| crystal | system | method | remark | integrated s spin density within the atom's PAW sphere [electrons] | p component of the local spin magnetization in the PAW sphere [electrons] | atomic d spin population ρd within the PAW radius [electrons] |
|---|---|---|---|---|---|---|
| low-density amorphous InGaZnO4 (5.53 g/cm³) | Ga atom (neighbours O at 1.80, 1.81 and 1.85 Å; nearest metal In at 3.01 Å; 1.34 Å from the defect) at an O vacancy (charge +1; the missing O was bonded to 2 In and 1 Ga; nearest metals Ga at 1.3 Å, In at 1.9 Å, In at 2.7 Å, Ga at 3.3 Å and Zn at 3.6 Å) | HSE06 on r2SCAN geometries | a learned potential made the glass; this form is never the stable one in HSE06 | 0.046 | 0.077 | 0.015 |